First-principles data

[r2SCAN] BaAg2HfSe2S2 (C2): isotropic aggregate V_P = 2.880 km/s, shear sound speed (polycrystalline) = 1.371 km/s, Θ_D (elastic) = 153.3 K
[PBEsol] MgY3O (Pmmm): isotropic aggregate V_P = 4.963 km/s, shear sound speed (polycrystalline) = 2.862 km/s, Θ_D (elastic) = 335.5 K
[PBEsol] LuInC3N6 (R3c): isotropic aggregate V_P = 5.236 km/s, shear sound speed (polycrystalline) = 2.536 km/s, Θ_D (elastic) = 346.8 K
[PBEsol] LaNi4Ag (F-43m): isotropic aggregate V_P = 4.775 km/s, shear sound speed (polycrystalline) = 2.384 km/s, Θ_D (elastic) = 327.6 K
[PBEsol] TiHfW2N4 (Pmm2): isotropic aggregate V_P = 6.904 km/s, shear sound speed (polycrystalline) = 4.097 km/s, Θ_D (elastic) = 621.2 K
[PET-MAD-S 1.6 (machine-learned potential)] CaHfIrAl (F-43m): isotropic aggregate V_P = 4.226 km/s, shear sound speed (polycrystalline) = 2.219 km/s, Θ_D (elastic) = 282.7 K
[HSE06] HfTaNbAu (I4/mmm): isotropic aggregate V_P = 4.132 km/s, shear sound speed (polycrystalline) = 2.005 km/s, Θ_D (elastic) = 253.2 K
[PET-OMAD-S+D3(BJ) (machine-learned potential)] LiTiRhSn (F-43m): isotropic aggregate V_P = 5.370 km/s, shear sound speed (polycrystalline) = 2.803 km/s, Θ_D (elastic) = 383.0 K
[MACE-MPA-0 (machine-learned potential)] ZrVRu2 (Fm-3m): isotropic aggregate V_P = 5.016 km/s, shear sound speed (polycrystalline) = 2.183 km/s, Θ_D (elastic) = 293.2 K
[PBEsol] Ba2Au3Si (Pmm2): isotropic aggregate V_P = 2.978 km/s, shear sound speed (polycrystalline) = 1.460 km/s, Θ_D (elastic) = 163.4 K
[PBEsol] CuNiGe3O8 (Cm): isotropic aggregate V_P = 6.587 km/s, shear sound speed (polycrystalline) = 3.522 km/s, Θ_D (elastic) = 538.9 K
[PBEsol] Li2V2Se5S (P1) (remark: doubtful: it relaxed to a cell whose proportions differ from the given one's by over 8%): isotropic aggregate V_P = 2.640 km/s, shear sound speed (polycrystalline) = 1.173 km/s, Θ_D (elastic) = 137.5 K
[HSE03] BaCaH2O2At2 (Cm): isotropic aggregate V_P = 2.438 km/s, shear sound speed (polycrystalline) = 1.118 km/s, Θ_D (elastic) = 126.7 K
[PBEsol] Mn2Co3Tl (Cmmm): isotropic aggregate V_P = 5.159 km/s, shear sound speed (polycrystalline) = 2.693 km/s, Θ_D (elastic) = 385.8 K
[PBEsol] Sc2SbAsSe6 (Pm): isotropic aggregate V_P = 3.450 km/s, shear sound speed (polycrystalline) = 1.922 km/s, Θ_D (elastic) = 218.0 K
[PET-OMat-S (machine-learned potential)] CoCu4In (F-43m) (remark: not the ground state): isotropic aggregate V_P = 4.407 km/s, shear sound speed (polycrystalline) = 2.099 km/s, Θ_D (elastic) = 295.5 K
[PBEsol] CsCl-type BeTi: isotropic aggregate V_P = 7.797 km/s, shear sound speed (polycrystalline) = 4.490 km/s, Θ_D (elastic) = 643.9 K
[PBEsol] BaSrIn4O8 (Pm): isotropic aggregate V_P = 5.092 km/s, shear sound speed (polycrystalline) = 2.590 km/s, Θ_D (elastic) = 349.5 K
[PBEsol] InAl4Sb2P3 (Cm): isotropic aggregate V_P = 5.490 km/s, shear sound speed (polycrystalline) = 3.049 km/s, Θ_D (elastic) = 348.2 K
[PBEsol] BaSr3Pd4Ag2 (C2): isotropic aggregate V_P = 3.562 km/s, shear sound speed (polycrystalline) = 1.785 km/s, Θ_D (elastic) = 206.4 K
[PBEsol] InAlGa2O6 (Cm): isotropic aggregate V_P = 6.566 km/s, shear sound speed (polycrystalline) = 3.398 km/s, Θ_D (elastic) = 508.1 K
[PBEsol] CoRh2Au (I-4m2): isotropic aggregate V_P = 5.023 km/s, shear sound speed (polycrystalline) = 2.623 km/s, Θ_D (elastic) = 364.7 K
[r2SCAN] BaAg2HfSeS3 (P1): isotropic aggregate V_P = 3.059 km/s, shear sound speed (polycrystalline) = 1.496 km/s, Θ_D (elastic) = 168.7 K
[MACE-MPA-0 (machine-learned potential)] Mg3ZnSe4 (P-43m): isotropic aggregate V_P = 4.574 km/s, shear sound speed (polycrystalline) = 2.330 km/s, Θ_D (elastic) = 261.4 K